First-principles data

1. zinc-blende Si0.5Ge0.5 [F-43m, #216], W at the Si position (W_Si), alloy with ordered site occupancy, spin-only moment 2 μ_B at charge state 0, 1 μ_B at charge state -1: DD-r2SCAN (remark: the same atoms are lower as another defect; the spin is unsure; such barriers missed their lab check, and real ones can be far lower) classical capture barrier from the configuration-coordinate curves (electron capture at charge 0) 0.00 eV, Marcus capture barrier (electron capture at charge 0) 0.00 eV
2. La,Ge-codoped polar orthorhombic (Pca2_1) Hf0.5Zr0.5O2 with La on 6.25% and Ge on 3.12% of the cation sites and compensating vacancies on 1.56% of the O sites, zero pressure, one Zr15Hf14La2GeO63 SQS: DFT (LDA) (remark: not checked against measurements) lattice constant a 5.224 Å, lattice constant b 5.043 Å, lattice constant c 5.066 Å
3. pseudomorphic Co on bare TiN(100): RPBE (remark: the same calculation in r2SCAN+rVV10 missed its lab check on wetting) energy per atom to add monolayer 1 from the unstrained bulk metal (negative if it wets) 1.42 eV, energy per atom to add monolayer 2 from the unstrained bulk metal -0.33 eV, energy per atom to add monolayer 3 from the unstrained bulk metal 0.10 eV, change in surface energy from the first monolayer, against the bulk metal 2.54 J/m², binding energy per atom of the first monolayer against free atoms (positive if bound) 2.94 eV
4. Cl_N in free-standing monolayer β-ZrNCl: r2SCAN+rVV10 (remark: depends on the cell's size; a carrier spreads over the cell; the same atoms are lower as another defect; such values missed their lab check) transition level above valence band (+1/0) 1.75 eV, transition level below conduction band (+1/0) 0.44 eV, transition level relative to the vacuum level (+1/0) -5.19 eV
5. otherwise clean silicon (001) surface with 2×1 periodicity and a single carbon atom immediately below the reaction site, reaction Cl* + H* → HCl(g) (recombinative desorption) at neighbouring atoms of two dimers in one row (Si-Cl and Si-H), 2.36 nm² surface cell: rev-vdW-DF2//r2SCAN+rVV10 (remark: r2SCAN+rVV10 missed its lab check on barriers; a bare dimer is flat rather than buckled in some state; a state with two lone dangling bonds may have a lower, spin-polarized form) activation barrier 2.41 eV, overall barrier (largest rise from any state to a later one, desorption included) 2.85 eV
6. a-SiO2 slab with 4.1 surface OH per nm², (dimethylamino)dimethyl(3,3,3-trifluoropropyl)silane adsorbed, 1.45 nm² supercell: r2SCAN+rVV10 (remark: one patch of a glass that a learned potential made; the slab has a lower form) change in the cell's dipole moment on adsorption (positive if its positive end points outward) 0.13 e Å, zero-point correction to the adsorption energy 0.03 eV, harmonic entropy of adsorption (250 °C, 1 bar) -220 J/(mol K)
7. low-density amorphous structure of InGaZnO4 at 4.75 grams per cubic centimetre, Zn atom (neighbours O at 1.92, 1.96 and 1.98 Å; H at 1.62 Å; nearest metal Zn at 2.74 Å; 1.62 Å from the defect) at interstitial H (charge -1; as H on metal; nearest metals Zn at 1.6 Å, Zn at 1.7 Å, Ga at 3.7 Å, In at 3.8 Å and Zn at 3.9 Å): DFT-r2SCAN (remark: such values missed their lab check; a learned potential made the glass; usually not the lowest form at this charge; includes a lasting rearrangement of the glass) quadrupole coupling C_Q of ⁶⁷Zn -13.6 MHz, field-gradient asymmetry η 0.54
8. W vacancy in a stack of monoclinic HfO2(010) between W(110) electrodes with 5.6 more O per nm², interface 1, first electrode layer from the oxide, 1 oxygen and 10 tungsten neighbours, N = 9.4×10¹³ cm⁻²: DFT-HSE06 (remark: one site in one model; a hybrid's energy for a metal is a doubtful reference; not checked against measurements) formation energy at the electrode's Fermi level (against bcc W) 1.61 eV
9. bilayer of a-HfO2 on top of a-SiO2, O atom (bonded to 2 Si at 1.62 to 1.69 Å and 1 Hf at 2.40 Å; 2.5 Å from the defect's centre; 0.8 Å into the amorphous SiO2 from the interface) at an O vacancy with added F (charge +1; 0.1 Å into the amorphous HfO2 from the interface) in a stack: HSE06 ΔSCF (remark: atoms' shifts narrowly missed their lab check; one small model of the interface) core-level O 1s binding-energy shift (relative to the same atom without the defect) 0.75 eV
10. a-InGaZnO (In:Ga:Zn = 5:1:6), nearest metal to an H on metal at interstitial H (charge -1): HSE06 ΔSCF on r2SCAN geometries (remark: not checked against measurements; a learned potential made the glass; some sites include a lasting rearrangement of the glass; most sites probably have a lower form) scatter (1σ) of the core-level In 3d binding-energy shift (over 6 sites where that is In) 0.28 eV, scatter (1σ) of the core-level Zn 2p binding-energy shift (over 9 sites where that is Zn) 0.13 eV
11. organosilicate glass (SiCOH) with 25% of its bridges as Si-CH2-Si (Si32C16O48H32 model), reaction Si-O + H2 → Si-H + H-O of one molecule with one Si-O bond, at one 1.62 Å bond picked for a low product, with the attacked Si bonded to 4 O, and the leaving O to 2 Si at an angle of 162° to the bond, in the product: r2SCAN+rVV10 (remark: the glass is a bond-switching model) Bader charge of the attacked Si 3.13 e, Bader charge of the leaving O -1.49 e, Bader charge of the molecule's attacking H -0.65 e, Bader charge of the transferred H 0.67 e
12. substrate-free 1L-MoSi2N4 with one adsorbed H atom: dielectric-dependent range-separated hybrid r2SCAN most stable charge with Fermi level in mid gap 1 e, highest stable charge 1 e, lowest stable charge -1 e
13. H-transfer step from adsorbed CH3CH(CH3)CHC(CH3)CH3 to the Ru(10-11) surface, CH3CH(CH3)CHC(CH3)CH3* → CH3C(CH3)CHC(CH3)CH3* + H*: rev-vdW-DF2 (remark: not checked against measurements) reaction energy (each species adsorbed separately) -0.52 eV
14. gas-phase DEA channel SiH2(CH=CH2) + e⁻ → SiH2⁻ + C2H3: ωB97M-V//ωB97X-D3(BJ) (remark: not checked against measurements) thermochemical threshold energy at 0 K 2.11 eV
15. reaction SiN(C(CH3)(NCH3))(CH3)* → Me-amd* + Si* on Si-terminated MnP-type RhSi(011) (axes b < a < c), Me-amd: N,N'-dimethylacetamidinate: rev-vdW-DF2 (remark: this method missed its lab check) activation barrier from the adsorbed reactant 0.83 eV
16. gaseous SnMe3(NH2): PBE0-D3(BJ) dipole moment 1.19 D, HOMO energy -6.73 eV, theoretical HOMO-LUMO gap 6.27 eV, zero-point energy 348.6 kJ/mol, standard entropy at 298 K 420 J/(mol K), harmonic wavenumber of the strongest infrared band 532 cm-1
17. Cl-terminated Si(111) (one Cl per top Si atom) with 0.9 Cl per nm² replaced by F, 1.15 nm² surface cell: r2SCAN+rVV10 (remark: this method missed its lab check on level shifts) highest occupied level of the slab's upper half (relative to vacuum) -5.99 eV, lowest unoccupied level of the slab's upper half (relative to vacuum) -4.80 eV
18. TS of Si(OCH3)3(CH2CH2CH3) + SiH(OSiH3)3 → Si(OCH3)2(CH2CH2CH3)(Si(OSiH3)3) + CH3OH (gas phase), singlet path; second reactant: a molecular model of a hydride; surface modeled: silica: ωB97X-D3(BJ) magnitude of the imaginary frequency 672 cm-1, Si-H distance (additional bond between the two reactants) 1.97 Å, Si-H Mayer bond order (additional bond between the two reactants) 0.16, total Hirshfeld charge on the first reactant's atoms 0.19 e
19. Co(cyclo[CCHCHCHCH]) adsorbed on Co/Si-terminated CoSi(100) precovered with 15.4 Si per nm², 1.17 nm² cell: rev-vdW-DF2 (remark: the surface itself rearranges) net Bader charge on the adsorbate -0.92 e, work function change on adsorption -0.56 eV, highest harmonic wavenumber of the adsorbate 3147 cm-1
20. pseudomorphic Ni on bare WC(0001), ending in W, 2 monolayers: r2SCAN+rVV10 work function 3.90 eV, shortest distance from the first layer to substrate W 2.56 Å, Bader charge per atom of the first layer -0.28 e, magnitude of the top layer's Hirshfeld spin moment per atom 1.03 μB, top layer's d-band centre relative to the Fermi level -1.79 eV
21. NF3 adsorbed on hydroxylated monoclinic HfO2(-111), with 2.3 terminal OH and 2.3 bridging OH per nm², coverage 0.76 per nm², intact: r2SCAN+rVV10 (remark: not checked against measurements; at best metastable, as a reacted form is lower in r2SCAN+rVV10) adsorption energy (negative if bound) -0.50 eV
22. gas-phase dissociative electron attachment e⁻ + AsMe2(NCO) → AsMe(NCO) + CH3⁻: B2GP-PLYP-D3(BJ)//ωB97X-D3(BJ) (remark: not checked against measurements) thermochemical threshold energy at 0 K 2.70 eV
23. 2H-MoS2 [P6_3/mmc, #194], F at the S position (F_S): DFT-HSE06 (remark: this method missed its lab check) transition level above valence band (+1/0) 0.51 eV, transition level below conduction band (+1/0) 0.94 eV
24. W(110) surface, no adsorbates or surface termination groups, reaction HfCl4 → HfCl3* + Cl* (dissociative adsorption), 1.13 nm² surface cell: rev-vdW-DF2//r2SCAN+rVV10 (remark: r2SCAN+rVV10 missed its lab check on barriers; a lower path may exist) activation barrier (from the adsorbed state) 0.10 eV, transition-state energy (relative to the separated reactants) -2.65 eV, reverse barrier -0.02 eV, overall barrier (largest rise from any state to a later one) 0.13 eV
25. monoclinic ZrO2 [P21/c], Al on Zr's site next to a vacancy of O, charge +1, on the O site with 3 Zr at 2.05 to 2.16 Å, atom: Al with 5 O at 1.82 to 2.02 Å, part of the defect: DFT-r2SCAN Bader charge of Al (ground state) 2.50 e
26. fluorinated rutile SnO2(110) surface (4.7 terminal F/nm², 4.7 bridging F/nm²), surface O atom (bonded to 3 Sn; 2.0 Å below the surface's top heavy atom; one of 12 alike): r2SCAN+rVV10 shortest bond length O-Sn 2.02 Å, longest bond length O-Sn 2.09 Å
27. isolated MgO(110) slab of 3 cation planes built from the B1 (Fm-3m) phase, unpassivated: one-shot HSE06 on r2SCAN+rVV10 orbitals and geometries (remark: not checked against measurements; the k-mesh can miss a band edge) electron affinity (from the bulk band edge, mean of both faces) -0.90 eV
28. β-Ga2O3 [C2/m, #12], C–N defect pair (C_O–N_O), charge 0, spin 1/2, on the O site with 3 Ga at a mean 1.87 Å and the O site with 3 Ga at a mean 1.87 Å, about Cs symmetry, nucleus: Ga with 5 O at 1.94 to 2.10 Å and 1 N at 2.06 Å, 2.94 Å from the atom with the most spin: DD-PBE0 on HSE06 geometries (remark: this charge is never the stable one) quadrupole coupling eQVzz/h of ⁶⁹Ga 14.1 MHz, net spin on the atom (in its Voronoi cell) 0.000 electrons
29. gas-phase dissociative electron attachment e⁻ + Si(GeH3)(OMe)3 → Si(OMe)3 + GeH3⁻: PBE0-D3(BJ)//ωB97X-D3(BJ) (remark: not checked against measurements) thermochemical threshold energy at 0 K 1.64 eV
30. InGaZnO4 in the R3m structure with 25% Nb occupancy of the In positions (dopant density 3.1×10²¹ cm⁻³), crystal with Ga and Zn in separate layers, periodic array of neutral dopants, at the undoped r2SCAN lattice, site symmetry 3m, no spin-orbit coupling: DFT-r2SCAN (remark: not checked against measurements; another form is close in energy, and other methods may prefer it; dopant states pin the Fermi level, so the carrier count is an estimate) share of the conduction band edge on Nb 4.4 %, spin splitting of the conduction band edge (minority minus majority) 0.092 eV
31. NbSiAs [P4/nmm], r2SCAN structure: PBEsol + Boltzmann transport with a constant mean free path (remark: not checked against measurements) transverse orbital magnetoresistance Δρ/ρ (averaged over three axes, with field times mean free path at 100 T nm) 6.0 %, transverse orbital magnetoresistance Δρ/ρ (averaged over three axes, with field times mean free path at 1000 T nm) 160 %, longitudinal orbital magnetoresistance Δρ/ρ (averaged over three axes, with field times mean free path at 100 T nm) 2.3 %, longitudinal orbital magnetoresistance Δρ/ρ (averaged over three axes, with field times mean free path at 1000 T nm) 24 %
32. Ag at the fcc Cu Σ13 (320)[001] symmetric tilt boundary, 1 solute atom per 0.69 nm²: DFT-PBEsol (remark: only its sign in r2SCAN was checked against measurements) Rice-Wang change in the work of separation per solute atom (negative if embrittling) (solute at its most stable site on either fracture surface) -0.13 eV